Calculated properties

## pristine hexagonal La2O3(0001), surface O atom (bonded to 4 La; 0.7 Å below the adsorbate-free surface's top heavy atom) beside intact adsorbed hexafluoroacetylacetone (enol), coverage = 0.83/nm2
r2SCAN ΔSCF on r2SCAN+rVV10 geometries results
remark: its lab check passed, but had no case like this; the substrate's O line converged slowly; a little less sure, as it converged slowly
E_B(O 1s) − E_B(substrate O 1s): -0.09 eV
final-state component of the O 1s CLS (referenced to the substrate line): 0.13 eV

## Al0.67Sc0.33N in the flat-layer P6_3/mmc-type hexagonal structure (planarity imposed), 16.7% of cation sites occupied by Y, -1% biaxial strain relative to the wurtzite phase's (0001) plane, one Al24Sc16Y8N48 SQS cell
r2SCAN+rVV10 results
remark: not checked against measurements
energy relative to the wz film: 224.6 meV per formula unit

## amorphous phase of In-Ga-Zn-O with 3:2:1 cation stoichiometry, O atom (neighbours Ga at 1.88 Å (which has 4 O), Ga at 2.01 Å (5 O), In at 2.13 Å (5 O), In at 2.45 Å (5 O); 3.39 Å from the defect) at an O vacancy (charge 0; the missing O was bonded to 1 In, 1 Ga and 2 Zn; nearest metals In at 1.7 Å, Zn at 1.9 Å, Zn at 2.2 Å, Ga at 2.6 Å and In at 3.6 Å)
r2SCAN ΔSCF results
remark: not checked against measurements; a learned potential made the glass; includes a lasting rearrangement of the glass
core-electron binding energy shift ΔCEBE of O 1s from the O mean in the defect-free film: 0.82 eV

## low-cristobalite SiO2(101) carrying 4.9 single (Q³) SiOH groups per 100 Å², reaction O-La(C5H5)2* + H2O → O-La(C5H5)(OH)* + CpH (co-reactant's ligand exchange; following O-H* + LaCp3 → O-La(C5H5)2* + CpH; the grafted La is bonded to two O and two OH of the surface), simulation cell of area 1.63 nm²
transition-state theory on HSE06-D3(BJ)//r2SCAN+rVV10 results
remark: r2SCAN+rVV10 missed its lab check on barriers; a lower path may exist
base-10 log of the elementary-step rate constant, in s⁻¹, from the adsorbed initial state at 300 °C: 5.3
base-10 log of the elementary-step rate constant, in s⁻¹, from the adsorbed initial state at 400 °C: 6.6

## isolated Zr adatom at the A-type step (square microfacet) of Cu(111)
transition-state theory on r2SCAN+rVV10 results
remark: this method missed its lab check on barriers; the adatom is metastable, as it's lower once it enters or rearranges the surface; a lower route may have been missed; the prefactor is assumed, and may be tenfold off
single-path rate of adatom descent at the step via atomic exchange at 25 °C: 1.2e+07 s⁻¹
single-path rate of adatom descent at the step via atomic exchange at 100 °C: 1.3e+08 s⁻¹
single-path rate of adatom descent at the step via atomic exchange at 250 °C: 1.9e+09 s⁻¹
single-path rate of adatom descent at the step via atomic exchange at 400 °C: 8.7e+09 s⁻¹

## CH2CH(CH2)NH2 on Al-terminated NiAl(100)
rev-vdW-DF2 results
d(C_ads–Al_surf), shortest: 2.05 Å
d(N_ads–Al_surf), shortest: 2.01 Å
C-C bond length of the adsorbed species: 1.54 Å
internal C-N bond length of the adsorbate: 1.51 Å

## SiC in F-43m, interstitial C at the C core of the Lomer edge dislocation, Burgers vector 1/2⟨110⟩, line along ⟨110⟩, glide plane (001), core structure: 5/7 ring, one defect per 12.3 Å of line
r2SCAN results
remark: the crystal between the cell's cores is strongly sheared
separation between the most favourable binding site and the centre of the dislocation core in charge state +1: 0.0 Å
excess Voronoi cell volume in the defect-free core at its preferred segregation site (charge state +1): -0.8 %

## post-abstraction complex for RhH(PF3)4 + NH2 → Rh(PF3)4 + NH3 (gas phase), multiplicity = 2
r2SCAN-D4//ωB97X-D3(BJ) results
remark: not checked against measurements
enthalpy relative to the separated reactants at 298 K: -158.2 kJ/mol

## amorphous TiSi2O6, one He atom, at one cell's bottleneck, in a ring of 1 Ti, 7 Si and 8 O atoms, centred 1.73 Å from the nearest atom of the undisturbed glass, closest contact He to O 2.40 Å
PBE0-D3(BJ) on r2SCAN+rVV10 geometries results
remark: not checked against measurements; a learned potential made the glass
permeation barrier (highest point on the lowest-barrier path through the glass, relative to the free gas): 0.24 eV
percolation barrier for diffusion through the glass, measured from the deepest site: 0.29 eV

## amorphous phase of In-Ga-Zn-O with 5:1:6 cation stoichiometry, In atom (neighbours O at 2.06, 2.12, 2.18 and 2.27 Å; nearest metal Zn at 2.75 Å; 2.03 Å from the defect) with the most spin in its sphere at an O vacancy holding one H (charge 0; as H on metal; the missing O was bonded to 2 In and 2 Zn; nearest metals Zn at 1.9 Å, In at 2.0 Å, In at 2.0 Å, Zn at 2.3 Å and Zn at 3.1 Å)
r2SCAN results
remark: not checked against measurements; a learned potential made the glass; it may ionize in a larger cell; this method's Ga and In couplings were 30 to 70% too small in two measured radicals; the isotropic part lacks core polarization; this form is never the stable one in HSE06
isotropic hyperfine interaction with the indium-115 nucleus: 2448 MHz
¹¹⁵In hyperfine interaction along the principal axis of weakest coupling: 2379 MHz
principal hyperfine parameter A_ii of ¹¹⁵In (second largest in magnitude): 2384 MHz
¹¹⁵In HFCC (largest-magnitude principal component): 2581 MHz

## an intermediate of the gas-phase addition Mo((CH3)3CN)2(N(CH3)2)2 + BH3 → MoH(BH2NC(CH3)3)((CH3)3CN)(N(CH3)2)2, singlet, with both the old and the new bonds
ωB97M-V//ωB97X-D3(BJ) results
remark: not checked against measurements
enthalpy relative to the separated reactants at 298 K: -142.5 kJ/mol

## breaking of the Ti-O bond of Ti(OSiH3)2(OH)-OSiH3 by water in aqueous solution (a model cluster for titanium silicate), pure-water hydrolysis, 3 explicit water molecules added
r2SCAN-D4/SMD//B3LYP-D4 results
remark: this method missed its lab check; the change with temperature is unreliable; the metal has fewer neighbors than in many solids, so may react far more easily than its film; the metal may hold too few waters; ωB97M-V's barriers on metals are below measured ones; forms with a further bridge, which can be much lower, were left out
per-bond log10 TST rate (rate in s⁻¹) in water alone at T = 80 °C: 4.5
per-bond log10 TST rate (rate in s⁻¹) in water alone at T = 160 °C: 4.2

## the gas-phase abstraction Pt(MeCp)(CH3)3 + O → Pt(cyclo[C(CH2)CHCHCHCH])(CH3)3 + OH
r2SCAN-D4//ωB97X-D3(BJ) results
remark: the same calculation in ωB97M-V missed its lab check on activation energies
ΔH‡(298 K) relative to separated reactants on the triplet surface: -40.5 kJ/mol

## atomic O adsorbed on Al-terminated γ-TiAl(110) precovered with 17.5 Al per nm², A = 1.37 nm²
rev-vdW-DF2 results
remark: this method missed its lab check on clean surfaces
formation energy relative to H2O(g) and H2(g): -1.86 eV
change in adsorbate binding energy from the clean surface (positive = weakened, negative = strengthened): 0.20 eV

## protonolysis reaction MoCl5(g) + PH3(g) → Mo(PH2)Cl4(g) + HCl(g)
CCSD(T)//ωB97X-D3(BJ) results
remark: the same calculation in ωB97M-V missed its lab check on transition metals' reaction enthalpies
ΔH of reaction at 298 K: 5.2 kJ/mol

## wurtzite GaN in P63mc, Fe on Ga's site next to Si on Ga's site, charge +1, spin 5/2, about C1 symmetry, nucleus: Ga with 4 N at 1.94 to 1.96 Å, 3.19 Å from the atom with the most spin
HSE06 results
⁶⁹Ga quadrupole coupling constant: 4.83 MHz
EFG asymmetry parameter η: 0.28
Voronoi spin population of the atom: 0.009 electrons
s-orbital spin population in the atom's PAW sphere: 0.002 electrons
p-projected spin magnetization within the atom's PAW sphere: 0.005 electrons
d-projected spin magnetization within the atom's PAW sphere: 0.003 electrons